First-principles data

- TiNbGaC (#186): PET-MAD-S 1.6 (machine-learned potential) elastic constant C44 129.2 GPa, Poisson's ratio (Hill average) 0.216, longitudinal speed of sound in a polycrystal 6.798 km/s, transverse speed of sound in a polycrystal 4.092 km/s, elastic Debye temperature 559.5 K
- MnPd2Pt (#123): MACE-MPA-0 (machine-learned potential) elastic constant C44 90.65 GPa, Poisson's ratio (Hill average) 0.327, longitudinal speed of sound in a polycrystal 4.485 km/s, transverse speed of sound in a polycrystal 2.274 km/s, elastic Debye temperature 305.8 K